We ran the study of a defect (r2SCAN, against HSE06's band edges) on hydrogen in an interstitial position in Sr2BiVO6 in No. 36 and found that its defect's formation energy in mid-gap, under the growth that favours it is 1.34 eV. When hydrogen in an interstitial position in AgCuAuTaTe4 in No. 111 is calculated with the study of a defect (r2SCAN+rVV10, against HSE06's band edges), the defect's formation energy in mid-gap, under the growth that favours it is 1.43 eV. When a zirconium-for-niobium substitution in ordered Cu3Ta0.2Nb0.8S4 in No. 81 is calculated with the study of a defect (r2SCAN, against HSE06's band edges, with one trapped carrier's self-interaction removed), the defect's formation energy in mid-gap, under the growth that favours it is 0.70 eV. When hydrogen in an interstitial position in CaIn2P2 in No. 187 is calculated with the study of a defect (r2SCAN, against HSE06's band edges), the defect's formation energy in mid-gap, under the growth that favours it is 1.81 eV. We ran the study of a defect (r2SCAN, against HSE06's band edges) on interstitial H in AlTaN2 in P63/mmc and found that its defect's formation energy in mid-gap, under the growth that favours it is 2.31 eV. When hydrogen in an interstitial position in ordered W0.5Mo0.5SeS in No. 187 is calculated with the study of a defect (r2SCAN+rVV10, against HSE06's band edges), the defect's formation energy in mid-gap, under the growth that favours it is 1.15 eV. When a lithium-for-magnesium substitution in wurtzite MgTe is calculated with the study of a defect (r2SCAN, against HSE06's band edges, with one trapped carrier's self-interaction removed), the defect's formation energy in mid-gap, under the growth that favours it is 0.06 eV. We ran the study of a defect (r2SCAN+rVV10, against HSE06's band edges, with one trapped carrier's self-interaction removed) on an antimony-for-tellurium substitution in Zn3Te2Se in No. 9 and found that its defect's formation energy in mid-gap, under the growth that favours it is 0.26 eV. When a gallium-for-germanium substitution in GeSBrCl in No. 33 is calculated with the study of a defect (r2SCAN+rVV10, against HSE06's band edges), the defect's formation energy in mid-gap, under the growth that favours it is 0.71 eV. When interstitial H in Li3N in Pm-3m is calculated with the study of a defect (r2SCAN, against HSE06's band edges), the defect's formation energy in mid-gap, under the growth that favours it is -0.02 eV. We ran the study of a defect (r2SCAN+rVV10, against HSE06's band edges) on the tellurium vacancy in NaSr3GaAs2Te2 in No. 14 and found that its defect's formation energy in mid-gap, under the growth that favours it is 1.77 eV. When a titanium-for-aluminum substitution in Ca3AlP3 in No. 176 is calculated with the study of a defect (r2SCAN, against HSE06's band edges), the defect's formation energy in mid-gap, under the growth that favours it is 1.73 eV. When copper in an interstitial position in SiO2 in No. 15 is calculated with the study of a defect (r2SCAN, against HSE06's band edges), the defect's formation energy in mid-gap, under the growth that favours it is 2.94 eV and the mid-gap cost of interstitial Cu from its element is 2.94 eV. We ran the study of a defect (r2SCAN+rVV10, against HSE06's band edges) on a phosphorus-for-sulfur substitution in Li2ZnGaAlS5 in No. 21 and found that its defect's formation energy in mid-gap, under the growth that favours it is 1.22 eV. When hydrogen in an interstitial position in AlSiTe3 in No. 148 is calculated with the study of a defect (r2SCAN+rVV10, against HSE06's band edges), the defect's formation energy in mid-gap, under the growth that favours it is 1.58 eV. When hydrogen in an interstitial position in Ge2P2Se6 in No. 148 is calculated with the study of a defect (r2SCAN+rVV10, against HSE06's band edges), the defect's formation energy in mid-gap, under the growth that favours it is 0.87 eV. When the cadmium vacancy in BaCdSiTe4 in No. 40 is calculated with the study of a defect (r2SCAN+rVV10, against HSE06's band edges, with one trapped carrier's self-interaction removed), the defect's formation energy in mid-gap, under the growth that favours it is 1.39 eV. We ran the study of a defect (r2SCAN, against HSE06's band edges) on hydrogen in an interstitial position in Li13InNb14O28 in No. 146 and found that its defect's formation energy in mid-gap, under the growth that favours it is 1.83 eV. We ran the study of a defect (r2SCAN+rVV10, against HSE06's band edges) on hydrogen in an interstitial position in NaGeB3 in No. 63 and found that its defect's formation energy in mid-gap, under the growth that favours it is 2.18 eV. We ran the study of a defect (r2SCAN, against HSE06's band edges) on Ca on Bi's site in tetragonal scheelite BiVO4 in I41/a and found that its defect's formation energy in mid-gap, under the growth that favours it is 0.16 eV. When sodium in an interstitial position in AlOF in No. 31 is calculated with the study of a defect (r2SCAN, against HSE06's band edges), the defect's formation energy in mid-gap, under the growth that favours it is 1.73 eV and the mid-gap cost of interstitial Na from its element is 0.69 eV. When a lithium-for-beryllium substitution in Be4BPS4 in No. 160 is calculated with the study of a defect (r2SCAN, against HSE06's band edges), the defect's formation energy in mid-gap, under the growth that favours it is 0.15 eV. When a boron-for-carbon substitution in AlSi2C2N in No. 156 is calculated with the study of a defect (r2SCAN, against HSE06's band edges), the defect's formation energy in mid-gap, under the growth that favours it is 1.75 eV. We ran the study of a defect (r2SCAN+rVV10, against HSE06's band edges) on hydrogen in an interstitial position in Se8S in No. 5 and found that its defect's formation energy in mid-gap, under the growth that favours it is 1.64 eV. When hydrogen in an interstitial position in ordered In0.5Al0.5Sb0.25As0.75 in No. 5 is calculated with the study of a defect (r2SCAN+rVV10, against HSE06's band edges), the defect's formation energy in mid-gap, under the growth that favours it is 1.76 eV. When V on Be's site in BeSi2CN2 in Cm is calculated with the study of a defect (r2SCAN, against HSE06's band edges), the defect's formation energy in mid-gap, under the growth that favours it is 2.01 eV. When interstitial H in KMg2BiTe in Pnma is calculated with the study of a defect (r2SCAN, against HSE06's band edges), the defect's formation energy in mid-gap, under the growth that favours it is 1.22 eV. When hydrogen in an interstitial position in RhAsSe in No. 198 is calculated with the study of a defect (r2SCAN+rVV10, against HSE06's band edges), the defect's formation energy in mid-gap, under the growth that favours it is 1.58 eV. We ran the study of a defect (r2SCAN, against HSE06's band edges) on P on S's site in Ca4HfZr3S12 in R3 and found that its defect's formation energy in mid-gap, under the growth that favours it is 1.85 eV. We ran the study of a defect (r2SCAN+rVV10, against HSE06's band edges) on a phosphorus-for-sulfur substitution in RbCuSiS3 in No. 15 and found that its defect's formation energy in mid-gap, under the growth that favours it is 1.09 eV. When hydrogen in an interstitial position in ordered WSe1.5S0.5 in No. 194 is calculated with the study of a defect (r2SCAN+rVV10, against HSE06's band edges), the defect's formation energy in mid-gap, under the growth that favours it is 1.80 eV and the formation energy of interstitial H⁺ at the valence-band top is 1.05 eV. When hydrogen in an interstitial position in Mg2In2SeS4 in No. 164 is calculated with the study of a defect (r2SCAN+rVV10, against HSE06's band edges), the defect's formation energy in mid-gap, under the growth that favours it is 1.13 eV.